formula	system	theory	remark	H binding energy at fixed charge state q = +3 (free-atom reference, positive = bound) [eV]	H binding energy at fixed charge state q = +2 (free-atom reference, positive = bound) [eV]	H binding energy at fixed charge state q = +1 (free-atom reference, positive = bound) [eV]	H binding energy at fixed charge state q = 0 (free-atom reference, positive = bound) [eV]	binding energy of H in the p-type limit (E_F at the GaN VBM, free-atom reference, positive if bound) [eV]	E_bind(H) (isolated-atom reference, exothermic positive, E_F at midgap of GaN) [eV]
Si on N's site with added H near the interface of Si3N4 on the polar faces of GaN	3.9 Å into the GaN from interface 1, the Ga face, (0001), of GaN against Si3N4	hybrid DFT (HSE06)	one site in one model; includes a wider rearrangement of the stack; its depth differs with its charge; not checked against measurements	1.47	2.10	2.35	2.42	2.99	1.47